Simulation summary

Crystal, Space group, System, Method, Remark, Result, experiment
Sr2LaRuO6, P-1, -, DFT-HSE06, -, calculated band gap 2.27 eV, -
CaNi4O8, R-3m, -, DFT-r2SCAN, -, lattice constant a 5.665 Å; lattice constant c 16.73 Å; density 4.318 g/cm³; mean distance to the nearest neighbour 1.924 Å, -
In6N3PAs2, P3m1, -, DFT (LDA), -, density of states within about 0.4 eV of the Fermi level 0.124 states/eV per atom, -
GeSiO3, Pm-3m, -, QSGW, -, calculated band gap 4.00 eV, -
Ba4C2N4Br2ICl, P1, -, DFT-HSE06, -, lattice constant a 5.647 Å; lattice constant b 8.732 Å; lattice constant c 9.249 Å; density 4.126 g/cm³; mean distance to the nearest neighbour 2.256 Å, -
ordered Ta0.75Nb0.25Ru, I4/mmm, under uniaxial strain of +1.6% in the [110] direction, DFT-r2SCAN, -, lattice constant a 4.338 Å; lattice constant c 13.58 Å; density 13.52 g/cm³; mean distance to the nearest neighbour 2.718 Å; shortest distance from Ta to its first shell of neighbours 2.681 Å; longest distance from Ta to its first shell of neighbours 3.391 Å, -
CH7P7O4, Pc, "under biaxial strain of +2% in the (100) plane, other dimensions fixed", HISS, -, calculated smallest direct gap 2.500 eV; hole mass (harmonic mean over directions) 1.563 m_e, -
C4F6, R-3m, -, rVV10, -, volume 13.3 Å³/atom, -
M-Nb2O5, I4/mmm, under uniaxial strain of -1% in the [110] direction, DFT-PBEsol, -, mean electron mass 0.49 m_e, unstrained Nb2O5 (phase not stated): electron mass = 3 m_e (density-of-states)
Sc3Sn, Pm-3m, -, SCAN, -, density of states within about 0.2 eV of the Fermi level 2.034 states/eV per atom; mean Fermi velocity 1.887 10⁵ m/s, -
Hg2SnSiAs4, I-42m, -, DFT-PBEsol, -, density of states within about 0.2 eV of the Fermi level 0.147 states/eV per atom, -
Ru5Co2, C2/m, parallel (FM) spin order, DFT (LDA), -, calculated band gap 0.00 eV, -
Pd3CuSn2Sb6, R-3, -, DFT-PBEsol, -, volume 22.4 Å³/atom, -
vacancy-ordered double perovskite Cs2SnCl6, -, -, DFT-r2SCAN, -, shear modulus (Hill average) 6.41 GPa; Young's modulus (Hill average) 16.28 GPa; elastic constant C11 18.03 GPa; elastic constant C12 8.69 GPa; elastic constant C44 7.93 GPa, -
AuBSe2, I-42d, -, DFT-HSE06, -, mean electron mass 0.13 m_e, -
SmNi2Sb2, I4/mmm, -, PBEsol+DMFT, not the ground state, largest lasting moment of a d shell in the paramagnet 0.023 μB; largest instantaneous moment of a d shell 0.918 μB; mass enhancement of the quasiparticles 1.154, -
Ca4S3, R-3m, -, DFT-PBEsol, -, volume 25.1 Å³/atom, -
VNi2Si, P21/m, -, DFT-PBEsol, -, density of states within about 0.2 eV of the Fermi level 0.700 states/eV per atom, -
Sc5P4S, I4/mmm, at 6 GPa, DFT-r2SCAN, -, density of states within about 0.2 eV of the Fermi level 0.184 states/eV per atom, -
Au5Co, Cmmm, no spin, DFT-PBEsol, -, density of states within about 0.4 eV of the Fermi level 1.308 states/eV per atom, -
Sc3Cu2Li, P4/mmm, in the Sc3Cu2Zn lattice, r2SCAN+SOC, -, density of states within about 0.2 eV of the Fermi level 0.706 states/eV per atom, -
Mn4FePtNi4, P4mm, +1.6% biaxial strain parallel to (001), HISS, -, calculated band gap 0.00 eV, -
C18H16Cl2N4Pd, P-1, at 2 GPa, DFT-r2SCAN, -, calculated smallest direct gap 2.843 eV, -
MnZnF4, Pnc2, -, DFT-r2SCAN, not the ground state, volume 12.1 Å³/atom, -